Simulation summary

Q: What does r²SCAN+rVV10 give for Bi5ZnSr2 (I4mm)?
A: The ε1 at 633 nm is -16 and the imaginary part of the dielectric constant at a wavelength of 633 nm is 14.